Calculated properties

Q: What does r2SCAN give for rocksalt scandium monosulfide (space group No. 225) (+3% biaxial strain in the (111) plane)?
A: The DOS near E_F (about ±0.2 eV) is 0.519 states/eV per atom, the average Fermi velocity is 7.198 10⁵ m/s, the total energy per atom referenced to zero strain is 14.57 meV per atom and the average of the two in-plane principal stresses (tension taken as positive) is 4.513 GPa.

Task: estimate the LDA result for hexagonal diamond Si (space group P63/mmc) (+3.6% biaxial strain in the (0001) plane).
Answer: total energy per atom referenced to zero strain 34.60 meV per atom and average of the two in-plane principal stresses (tension taken as positive) 7.377 GPa

Task: estimate the mBJ result for HfS₂Se₂Sn (space group No. 156).
Answer: computed lowest direct bandgap 2.020 eV

Q: What does rVV10 give for O₂PbSn (space group No. 8)?
A: The average Pb-site bond length (2 nearest neighbors) is 2.315 Å.